Formula  Space group  Method  Absolute c-axis piezoelectric strain coefficient d33 [pC/N]
Na3O4P  Pmn2_1  PBEsol, for one domain at 0 K  11.6